Compound; Symmetry; Case; Functional; Remark; Result; expt.
YIn(BO3)2; R-3; -; r2SCANh; -; magnetic moment 0.00 Bohr magnetons per atom; -
tetragonal Ge2OS6Sr2Zn; P-421m, No. 113; -; DD-r2SCANH with spin-orbit coupling; -; excess of the smallest direct bandgap over the fundamental bandgap at the DD-r2SCANH level 0.03 eV; -
triclinic BiO4Zr; P-1, No. 2; -; DFT (r2SCAN); -; "lattice thermal conductivity κa at 300 K from r2SCAN BTE calculations 2.49 W/mK; κ_lat,b (300 K, BTE, r2SCAN) 2.34 W/mK; lattice contribution to the c-axis thermal conductivity at 300 K from Boltzmann transport theory at the r2SCAN level 2.20 W/mK; phonon mean-free-path at a normalised accumulated thermal conductivity of 0.5 at 300 K (Peierls–Boltzmann equation, r²SCAN) 22.3 nm; directionally averaged lattice thermal conductivity κl at 300 K for a monoisotopic composition (Peierls–Boltzmann equation, r2SCAN) 2.35 W/mK; four-phonon scattering fraction for heat-carrying modes at 300 K from the Boltzmann transport equation with r2SCAN 7.5 %"; -
tetragonal BeCdGe2P4; I-4, No. 82; -; DFT (r2SCAN); -; enthalpy of formation -0.21 eV/atom; -
orthorhombic AsHfTe; Immm, No. 71; -; Boltzmann equation in r2SCAN; "without scattering by electrons; metallic, and in good metals electrons carry most of the heat; the lattice part leaves out scattering by electrons, so may be too high"; "ratio of maximum to minimum directional lattice thermal conductivity at 300 K from the Boltzmann transport equation with the r2SCAN functional 1.43; lattice thermal conductivity along the least conductive direction at 300 K (BTE, r2SCAN) 9.72 W/mK; lattice thermal conductivity (κxx + κyy + κzz)/3 at 300 K in r2SCAN 12.31 W/mK"; -
tetragonal Cu2RhZr; I4/mmm, No. 139; -; r2SCAN+rVV10; -; "crystallographic density Dx 9.32 g/cm3; formation energy ΔEcp relative to the most competing phases 5 meV/atom; cohesive energy 5.44 eV/atom; density of states at the Fermi level 0.33 per eV per atom"; -
cubic MgNa2Tl; F-43m, No. 216; -; DFT (r2SCAN); -; magnetic moment 0.00 Bohr magnetons per atom; -
orthorhombic La3NSi; Pnma, No. 62; -; DFT (r2SCAN); -; "ratio of the two largest principal plasma energies (smaller/larger) 0.82; flat-surface absorptance averaged over the solar spectrum 52 %; light transmittance τv of a layer of thickness 10 nm under daylight illumination 32 %; plasmonic FOM (−Re ε/Im ε) at 532 nm 0.00; reflectance at 532 nm 45 %; polarised reflectance contrast ΔR at 532 nm 5 points"; -
SbS; C2/m; -; optB86b-vdW; -; "crystallographic density Dx 4.88 g/cm3; formation energy ΔEcp relative to the most competing phases 114 meV/atom; density of states at the Fermi level 0.13 per eV per atom"; -
rhombohedral GaPSZn; R3m, No. 160; -; AMSET without the carriers' screening of phonons (r2SCAN's bands fitted to HSE06's, with spin-orbit coupling); -; "relative contribution of polar optical phonons to hole scattering in the pure crystal at 600 K 93 %; AMSET peak σS² along the most favorable axis divided by σS² along the least favorable axis at equal p-type doping and 600 K 3.9; p-type PF_max (AMSET, best axis, 600 K) 22.5 μW/(cm K²); p-type conductivity at p = 10¹⁹ cm⁻³ and 600 K (AMSET) 39 S/cm; hole mobility at p = 10¹⁹ cm⁻³ and 600 K (AMSET) 24 cm² V⁻¹ s⁻¹"; -
orthorhombic AgCaO4V; Pnma, No. 62; -; r2SCAN+U; -; static relative permittivity 11.5; -
Th2S3-type O3Ti2; -; -; r2SCAN with independent particles and HSE06's gap, at long wavelengths; -; "long-wavelength birefringence in the independent-particle approximation 0.845; static refractive index in the independent-particle approximation 3.65"; -
tetragonal Al4NiZn; P4/mcc, No. 124; -; DFT (r2SCAN); -; magnetic moment 0.00 Bohr magnetons per atom; -
Bi2CuO4; P4/ncc; -; DFT (r2SCAN); -; "maximum local moment m_max 0.62 Bohr magnetons; saturation magnetisation μ_0M_s 0.00 T; lowest energy among non-FM spin configurations, referenced to FM -11 meV per magnetic atom"; ordered moment 0.63 μB (for Cu, very low temperature)
cubic O2Zn; Pa-3, No. 205; -; hybrid DFT (HSE06); -; enthalpy of formation -0.78 eV/atom; formation enthalpy -300 kJ/mol
tetragonal N5Ta4; I4/m, No. 87; -; r2SCAN+rVV10, from the optical spectrum; -; free-carrier plasma frequency ωp 5.38 eV; -
BiAuO2; P21/m; -; DFT (r2SCAN); -; volume 17.5 Å³/atom; -
rhombohedral FeO3Tb; R-3, No. 148; -; r2SCAN+U; 4f moments left out; "maximum local moment m_max 3.99 Bohr magnetons; saturation magnetisation μ_0M_s 0.00 T; lowest energy among non-FM spin configurations, referenced to FM -16 meV per magnetic atom"; "FeO3Tb (Pnma): ordered moment 8.6 μB (for Tb, 1.5 K, total of two non-collinear modes, neutron diffraction); FeO3Tb (orthorhombically distorted perovskite, Pnma): saturation magnetisation 0.0137 T"
triclinic Na3BiO(OH)4·2H2O; P-1, No. 2; -; r2SCAN+rVV10; -; magnetic moment 0.00 Bohr magnetons per atom; -
tetragonal O9Sr2Ta5; P4/mmm, No. 123; -; DFT (r2SCAN); -; "crystallographic density Dx 9.87 g/cm3; formation energy ΔEcp relative to the most competing phases 48 meV/atom; cohesive energy 7.09 eV/atom; density of states at the Fermi level 0.13 per eV per atom"; -
cubic GaP; -; -; r2SCAN, without spin-orbit coupling, over all directions; -; average electron effective mass 0.34 mₑ; electron mass 0.25 m_e (n-type, cyclotron mass, B along [100], pulsed-field cyclotron resonance)
orthorhombic B2NdRu2; Fddd, No. 70; spin-orbit: if heavy; anisotropic Eliashberg theory in r2SCAN; -; superconducting transition temperature from anisotropic Eliashberg theory in r2SCAN, including any correction for spin-orbit coupling 1.4 K; -
YO(OH); P21/m; -; DFT (r2SCAN); -; enthalpy of formation -2.87 eV/atom; -
tetragonal HfN5Y4; I4/m, No. 87; -; DFT (r2SCAN); -; volume 13.9 Å³/atom; -
orthorhombic BeGa2O4; Pnma, No. 62; -; r2SCAN+U; -; "κL along a at 300 K (BTE, r2SCAN+U) 7.25 W/mK; b-axis κL at 300 K from the phonon BTE with r2SCAN+U 10.92 W/mK; c-axis lattice thermal conductivity at 300 K from the Boltzmann transport equation with r2SCAN+U 14.20 W/mK; r2SCAN+U Boltzmann-transport lattice thermal conductivity κl along the highest-κ direction at 300 K 14.20 W/mK; thermal-conductivity-weighted median phonon mean free path Λ50 at 300 K (Boltzmann transport, r2SCAN with Hubbard U) 54.8 nm; κl,avg (300 K, isotopically pure, BTE, r²SCAN+U) 10.92 W/mK"; -
monoclinic Al2Se2Te; Cc, No. 9; -; rev-vdW-DF2; -; magnetic moment 0.00 Bohr magnetons per atom; -
Mo4BeC2; Cmcm; -; DFT (r2SCAN); -; compression modulus 268 GPa; -
trigonal HfSe4Ta; P3m1, No. 156; -; DFT (r2SCAN); the magnetic order is undecided; "maximum local moment m_max 0.45 Bohr magnetons; saturation magnetisation μ_0M_s 0.06 T; abs((N_↑ − N_↓)/(N_↑ + N_↓)) at EF 65 %; lowest energy among non-FM spin configurations, referenced to FM -3 meV per magnetic atom"; -
tetragonal Ga4GeSb2Te; I-4, No. 82; -; hybrid DFT (HSE06); -; calculated energy band gap 1.00 eV; -
(11-26)-oriented LiNbO3-type O3TiZn surface; R3c, No. 161; -; r2SCAN+U; -; specific surface energy 1.32 J m⁻²; -
orthorhombic MnNaO4V; Pnma, No. 62; -; HSE06, on the structure from r2SCAN+U; -; ε∞ 3.79; -
(111)-oriented orthorhombic Ca2Ga2S5 surface; Pbca, No. 61; -; DFT (r2SCAN); -; specific surface energy 0.57 J m⁻²; -